Calculated properties

Task: estimate the HSE06 result for interstitial F adjacent to S replacing C in 4H-silicon carbide (4H polytype, charge 0, spin 1/2, on the hexagonal site of C, about Cs symmetry, nucleus: F with 3 Si at 1.88 to 1.95 Å, part of the defect, 4.38 Å from the atom with the most spin) (remark: probably depends on the cell's size; in a test radical the isotropic part was over 25% off the all-electron value).
Answer: principal fluorine-19 hyperfine coupling closest to zero 1.05 MHz, ¹⁹F principal hyperfine coupling constant (intermediate in magnitude) 1.37 MHz, principal fluorine-19 hyperfine coupling of greatest magnitude 10.2 MHz and core-electron contribution A_1c to the ¹⁹F Fermi contact term -1.60 MHz